Computed values

At the DFT (r2SCAN) level, IrLuB₄ in Pbam shows a shear modulus μ of 142.5 GPa and a Young's modulus of 358 GPa.
According to DFT (r2SCAN), PdRu2O4 in Pmn21 has an average volume per atom of 11.3 A^3/atom.
According to DFT (r2SCAN), Ba5TbTe3 in P4/nmm has a formation energy per atom of -1.28 eV per atom.
At the hybrid DFT (HSE06) level, RuNaO₃ in R-3 shows a calculated E_g (direct) of 2.39 eV, a ρ_calc of 4.65 g cm⁻³ and an energy relative to competing phases of -16 meV/atom.